rev-vdW-DF2 run on amorphous SiO2 with 4.1 OH per nm², band of the skeletal bend at CH bonded to two C and Ru (mixed with the bend of CH bonded to two C and Ru; skeletal bend at Ru bonded to five C and two O; one mode per cell) at the reacting site before the step O-H* + O-Ru(C5H5)* → (O)2Ru* + CpH (earlier: RuCp2 binds at O-H and loses Cp as CpH), 1.5 nm² cell (remark: such values missed their lab check in r2SCAN+rVV10; one small patch, and a learned potential made the glass) finished: vibrational frequency in the harmonic approximation = 801 cm^-1